Computed values

DFT-LDA run on triclinic ordered Sc₂Te₁.₇₅Se₁.₂₅ in P1 (remark: doubtful: it includes the strain energy of another functional's geometry) finished: energy relative to the composition-weighted average of Sc₂Te₃ and Sc₂Se₃ in their Fddd forms = 20.92 meV per atom